transition-state theory on HSE06-D3(BJ)//r2SCAN+rVV10 predicts that the etch step (*Si)3Si• + HCl(g) → (*Si)3SiCl + H(g) (the dangling bond taking Cl from HCl) on Si(111), with one H on each top Si atom (1.15 nm² cell) (remark: this method missed its lab check on barriers; semilocal DFT tends to lower or remove radicals' barriers) has a log₁₀ of the barrier-crossing rate (s⁻¹ per free site) from the gas phase at 25 °C and 1 Torr of -5.1, a log₁₀ of the barrier-crossing rate (s⁻¹ per free site) from the gas phase at 250 °C and 1 Torr of -1.2, a log₁₀ of the barrier-crossing rate (s⁻¹ per free site) from the gas phase at 600 °C and 1 Torr of 1.0, a base-10 logarithm of the first-order rate constant in s⁻¹ for reaction of the adsorbed reactant at 25 °C of 0.3 and a base-10 logarithm of the first-order rate constant in s⁻¹ for reaction of the adsorbed reactant at 250 °C of 5.7.